Calculated properties

Al1 Ru1 (Pm-3m), bromine trapped by the ruthenium vacancy | r2SCAN+rVV10 on rescaled r2SCAN geometries (remark: not checked against measurements; the small cell strains the interstitial, raising its energy) | log₁₀ c_v for 50% Br trapping at 100 °C (c_v in vacancies per host atom): -73.9 | log₁₀ c_v for 50% Br trapping at 400 °C (c_v in vacancies per host atom): -41.5 | log₁₀ c_v for 50% Br trapping at 800 °C (c_v in vacancies per host atom): -26.5
amorphous InZnO_x (In/Zn = 1/1), In atom (bonded to 5 O; to 6 O without the defect; 2.46 Å from the defect) at an O vacancy (charge 0; the missing O was bonded to 4 In; nearest metals In at 1.4 Å, In at 2.0 Å, In at 2.4 Å, In at 2.5 Å and Zn at 3.3 Å) | HSE06 on r2SCAN geometries (remark: such values missed their lab check, which had only other elements; a learned potential made the glass) | QCC C_Q for In-115: 303 MHz
the reaction Ir(MeCp)(cod)* → Ir(cyclo[C(CH2)CHCHCHCH])(cod)* + H* on Ir(211), cod: 1,5-cyclooctadiene | RPBE//rev-vdW-DF2 (remark: an adsorbate's ring lies on the surface, and has nearly left its metal) | activation energy from the adsorbed reactant: 0.62 eV
F diffusion along the coincidence interface of Ir(111) with Ta-terminated WC-type TaN(0001), matched at 16:13 surface cells, rotated by 13.9°, TaN strained by 2.7% and 2.7% | r2SCAN meta-GGA (remark: this method missed its lab check; an idealized interface; metastable, as the host can rebuild around the defect) | activation energy difference relative to bulk diffusion, along the easiest direction: 0.82 eV | segregation-corrected activation energy difference, Q_gb + E_seg − Q_bulk (easiest direction): -3.43 eV
C-type Y2O3, Zr(Y) defect, charge 0, spin 1/2, on the Y site with 6 O at a mean 2.28 Å, about C3 symmetry, nucleus: O with 1 Zr at 2.25 Å and 3 Y at 2.29 to 2.33 Å, 2.25 Å from the atom with the most spin, mean of 3 alike | r2SCAN on HSE06 geometries | oxygen-17 quadrupole coupling constant (QCC): -1.10 MHz | N↑ − N↓ in the atom's Voronoi cell: 0.016 electrons
bare monoclinic ZrO2(001), ordered monolayer of the sulfonic acid C4H10O3S (R-SO3H → RSO3* + H*, R = butyl, H* on a surface anion), 3.73 molecules per nm², 1 per cell | r2SCAN+rVV10 on rev-vdW-DF2 geometries (remark: not checked against measurements; the surface may rebuild to a lower form) | energy of reaction per attached molecule starting from the unfunctionalised substrate and the gas (negative if downhill): -3.26 eV
4H-SiC, Au(Si) defect, 4H polytype, charge 0, spin 3/2, on the hexagonal site of Si, about C3v symmetry, nucleus: Si with 4 C at 1.86 to 1.88 Å, 3.11 Å from the atom with the most spin, mean of 3 alike | DD-PBE0 on HSE06 geometries (remark: the isotropic part lacks core polarization) | isotropic part of the ²⁹Si hyperfine tensor: 2.46 MHz | ²⁹Si dipolar hyperfine coupling T (A∥ = a_iso + 2T): -0.29 MHz
conversion of S(O)2(OH)(OOH) and GeH3(GeH3) to H2SO4 and GeH2(OH)(GeH3) in an aqueous medium, undissociated molecules at 1 mol/L in pure water, no explicit solvent | DLPNO-CCSD(T)/CBS//B3LYP-D4 plus ωB97M-V/SMD solvation (remark: checked against only a few measurements) | reaction free energy at 25 °C: -382.8 kJ/mol
Hf1 O4 Zr1 (Pc), H(i)-La(Zr) associate, polar orthorhombic phase, Hf and Zr in alternate (001) planes, charge -2, C1 symmetry | HSE06 at r2SCAN's lattice | H–Hf bond length at the defect (96-site supercell, single k-point): 2.052 Å
amorphous InZnO_x (In/Zn = 1/2), O atom (bonded to 2 In and 1 Zn; 3.11 Å from the defect) at an O vacancy holding one H (charge -1; as H on metal; the missing O was bonded to 4 Zn; nearest metals Zn at 1.7 Å, Zn at 1.7 Å, Zn at 1.9 Å, Zn at 2.3 Å and Zn at 3.2 Å) | LAK on r2SCAN geometries (remark: such values missed their lab check; a learned potential made the glass; it may ionize in a larger cell; metals trap two of the electrons, and in HSE06 such forms are almost never as stable as charge +1) | nuclear quadrupole coupling constant C_Q of ¹⁷O: 4.79 MHz
2H-MoS2 (P63/mmc) with As on 1.56% of the S sites (5.8×10²⁰ cm⁻³), bulk layered crystal, periodic array of neutral dopants, at the undoped r2SCAN+rVV10 lattice, no spin-orbit coupling | LAK on r2SCAN+rVV10 geometries (remark: the same calculation in HSE06 missed its lab check) | optical m* for p-type carriers: 0.874 m0 | unscreened free-carrier plasma energy: 0.954 eV
a 2-atom In cluster on bare Ge(100), with buckled dimers (p(2×2)), lowest form found, unreacted with the surface | HSE06+D3(BJ)//r2SCAN+rVV10 (remark: the same calculation in r2SCAN+rVV10 missed its lab check; may include a change of the surface itself) | binding energy per atom relative to isolated adatoms (positive = bound): 0.35 eV | energy required to detach a single atom from the cluster onto the bare surface as an isolated adatom: 0.71 eV | mean adsorption energy per atom relative to free atoms (positive = exothermic): 2.79 eV
quartz (SiO2) (P3221), Mg(Si)-As(Si) associate, in its lowest form at each charge | DD-r2SCAN (remark: not checked against measurements) | minimum principal component of the elastic dipole tensor, charge state -1, Fermi level at the valence band maximum (positive for expansion): -0.8 eV | elastic dipole tensor, middle principal component, q = -1, E_F at VBM, positive if the defect expands the lattice: 1.7 eV | largest principal value of the elastic dipole tensor in charge state -1 with the Fermi level at the VBM (positive for lattice expansion): 7.4 eV
gaseous FeCl2(CO)4, name: tetracarbonyldichloroiron | binary-encounter-Bethe (BEB) theory on G0W0 levels//ωB97X-D3(BJ) (remark: not checked against measurements) | maximum total EI cross section: 21.9 Å² | electron energy at the ionization cross section maximum: 88 eV
Al1 Nb3 (Pm-3n), rearranged configuration of N initially on the Nb site | RPBE + defect scattering theory (remark: not checked against measurements; the lattice has imaginary phonons in one or more functionals; may not be converged with the cell's size; a host atom left its site as it relaxed; may depend on the cell's size) | specific residual resistivity (dilute limit): 62.5 μΩ cm per at.%
amorphous indium gallium zinc oxide with an atomic ratio of In:Ga:Zn = 1:2:1, Ga atom (bonded to 4 O; 3.58 Å from the defect) at an O vacancy (charge 0; the missing O was bonded to 1 In, 1 Ga and 1 Zn; nearest metals In at 1.3 Å, Ga at 1.7 Å, Zn at 3.2 Å, In at 3.4 Å and Zn at 3.5 Å) | LAK on r2SCAN geometries (remark: such values missed their lab check; a learned potential made the glass; includes a lasting rearrangement of the glass) | nuclear quadrupole coupling constant C_Q of ⁷¹Ga: 22.5 MHz
the reaction CHCHCHCC* → CHCHCH* + C2* on Al/Cu-terminated η2-CuAl(001) (axes b < c < a) | r2SCAN+rVV10//rev-vdW-DF2 (remark: the same calculation in rev-vdW-DF2 missed its lab check; the surface itself rearranges) | activation energy from the adsorbed reactant: 0.93 eV
the aqueous equilibrium [Ce(C2O4)2(H2O)4]⁻ ⇌ [Ce(C2O4)2(OH)(H2O)2]²⁻ + H2O + H⁺, ligand, in any protonation state: oxalate | LC-ωPBE-D3(BJ)/SMD//B3LYP-D4 with no outer waters and a literature proton hydration energy (remark: the same calculation in ωB97M-V/SMD missed its lab check; the method's mean absolute error on like measurements is 4.1 log units) | acid dissociation constant (pKa) at 25 °C: 14.3
ligand-exchange channel of the gas-phase IrCl3 + SiH3N(CH3)2 reaction leading to Ir(N(CH3)2)Cl2 + SiH3Cl | r2SCAN-D4//ωB97X-D3(BJ) (remark: not checked against measurements; strong spin-orbit coupling is left out) | ΔH_rxn at 298 K: -103.4 kJ/mol
bare (10-10) facet of AlN, band of the antisymmetric N-C stretch of CH3 bonded to N (mixed with the rock of CH3 bonded to N; the 3rd highest in wavenumber of 3 such; 2 modes per cell) at the reacting site after the step Hf(NMe2)4 → Hf(NMe2)3* + NMe2*, 0.9 nm² cell | rev-vdW-DF2 (remark: not checked against measurements; the product may have lower forms) | surface-normal component of the infrared intensity per cell: 0.1 km/mol
Si, O(i)-Se(Si) associate, charge +1, spin 1/2, about Cs symmetry, nucleus: Si with 3 Si at 2.34 Å and 1 Se at 2.43 Å, 4.22 Å from the atom with the most spin | HSE06 hybrid DFT (remark: probably depends on the cell's size) | N↑ − N↓ in the atom's Voronoi cell: 0.067 electrons | integrated s spin density inside the atomic PAW sphere: 0.001 electrons | spin-up minus spin-down p occupation in the atom's PAW sphere: 0.021 electrons | d contribution to the site's PAW-sphere spin magnetisation: 0.001 electrons
NiCp2 adsorbed on TiN(111), with a full layer of NH in the places of the next N, coverage 1.08 per nm², intact | r2SCAN+rVV10 (remark: an idealized termination) | substrate deformation energy E_def,sub: 0.02 eV | adsorbate contribution to the deformation energy: 0.00 eV | ΔE_int of the deformed adsorbate and slab: -0.61 eV | nonlocal correlation contribution to the adsorption energy (dispersion): -0.46 eV
SiF4 on clean β-Ga2O3(010), coverage 0.73 per nm², reacted: split into SiF3 (on Ga and O) and F (on Ga), 1 Si-F bond opened | rev-vdW-DF2//r2SCAN+rVV10 (remark: not checked against measurements; the surface is metastable, as it has a lower form; other products may be lower) | ΔE_ads, reactive, from the gas phase (exothermic < 0): -2.14 eV
zinc-blende BN, Va(B)-S(N) associate, charge -1, spin 1/2, about C3v symmetry | r2SCAN on HSE06 geometries | net spin magnetization summed over all B sites: 0.06 electrons | net spin magnetization summed over all N sites: 0.63 electrons | net spin magnetization summed over all S sites: 0.31 electrons
uncovered Pt(111) surface, reaction C5H5* + H* → CpH (ligand's removal by adsorbed hydrogen; following CpH → C5H5* + H*), 1.07 nm² cell | r2SCAN+rVV10 (remark: its electronic state is in doubt) | TS distance between the H and C atoms that become bonded: 1.65 Å | TS bond length of the H–Pt bond that is cleaved: 5.03 Å | length of the shortest of 5 scissile C–Pt bonds in the TS geometry: 2.09 Å | TS bond length r(C–Pt), longest of 5 bonds broken in the reaction: 2.85 Å | lower bound on the size of the imaginary frequency along the reaction coordinate at the TS: 740 cm^-1
amorphous InGaO_x (In/Ga = 1/2), O atom (bonded to 1 In and 2 Ga; 3.39 Å from the defect) at an O vacancy holding one H (charge +1; as H on metal; the missing O was bonded to 1 In and 3 Ga; nearest metals Ga at 1.9 Å, Ga at 1.9 Å, Ga at 2.4 Å, In at 2.7 Å and Ga at 3.2 Å) | HSE06 on r2SCAN geometries (remark: such values missed their lab check; a learned potential made the glass) | nuclear quadrupole coupling constant C_Q of ¹⁷O: 5.90 MHz
N1 Nb1 (P-6m2), Bi(Nb) defect | optB86b-vdW on r2SCAN geometries (remark: not checked against measurements) | Bi impurity formation energy, referenced to bulk Bi and bulk Nb: 6.59 eV
Pca2_1 HfO2 (111) slab in vacuum (10 cation layers), polar axis c, bare | one-shot HSE06 on r2SCAN+rVV10 orbitals and geometries (remark: not checked against measurements) | energy of the parent bulk crystal relative to the bulk monoclinic (P21/c) phase: 71.9 meV per cation
Si-Si oxidation in SiF3-Si(SiH3)2GeH3 (SiGe model cluster) by H2O2(aq), 3 further explicit waters, etchant at 1 mol/L, multistep oxidation | r2SCAN-D4/SMD//B3LYP-D4 (remark: this method missed its lab check) | activation free energy at 25 °C (largest rise from the reactants or any earlier minimum): 25.6 kJ/mol | common logarithm of the transition-state theory (TST) rate per bond per second in 1 molar etchant at 25 °C: 8.3
bixbyite In2O3 (Ia-3), N(O)-Hf(In) associate, charge 0, on the In site with 6 O at 2.13 to 2.23 Å, atom: Hf with 1 N at 2.07 Å and 5 O at 2.07 to 2.21 Å, part of the defect | r2SCAN meta-GGA | ground-state q_Bader(Hf): 2.56 e
amorphous indium gallium zinc oxide with an atomic ratio of In:Ga:Zn = 1:3:2, O atom (bonded to 2 In and 1 Ga at 1.85 to 2.16 Å), defect-free, quenched sample 8 | r2SCAN meta-GGA (remark: such values missed their lab check; a learned potential made the glass) | nuclear quadrupole coupling constant C_Q of ¹⁷O: 4.88 MHz | EFG asymmetry parameter η: 0.40
Hf1 O4 Si1 (I41/amd), Bi(Hf) defect, charge 0, spin 1/2, about D2d symmetry, nucleus: Si with 4 O at 1.62 to 1.63 Å, 3.03 Å from the atom with the most spin, mean of 2 alike | PBEsol on HSE06 geometries | N↑ − N↓ in the atom's Voronoi cell: 0.006 electrons